Q: What does HISS give for oxygen vacancy (V_O) close to the interface between amorphous Y₂O₃ and amorphous SiO₂ (interface 1, depth 0.2 Å into a-SiO₂, CN(Si) = 2, CN(Y) = 1) (remark: one site in one model; shallow levels aren't counted)?
A: The stable charge state at the VBM of amorphous Y₂O₃ is 2 e and the equilibrium charge state at E_F = E_C in a-Y₂O₃ is 0.00 e.